{"compound": "Cu2CdSnTeSe3", "space_group": "Cm", "method": "DFT-HSE06", "HSE06 bulk modulus [GPa]": 53, "modulus of rigidity from HSE06 [GPa]": 22, "HSE06 Young's modulus [GPa]": 58.1}
{"compound": "stannite-type CZGeS", "method": "DFT-HSE06", "HSE06 bulk modulus [GPa]": 77, "modulus of rigidity from HSE06 [GPa]": 35, "HSE06 Young's modulus [GPa]": 92}
{"compound": "La2PtSi3", "space_group": "P6/mmm", "method": "DFT-HSE06", "HSE06 bulk modulus [GPa]": 104, "modulus of rigidity from HSE06 [GPa]": 70, "HSE06 Young's modulus [GPa]": 172}
{"compound": "ordered CdSe0.875S0.125", "space_group": "F-43m", "method": "DFT-HSE06", "HSE06 bulk modulus [GPa]": 52, "modulus of rigidity from HSE06 [GPa]": 17, "HSE06 Young's modulus [GPa]": 46}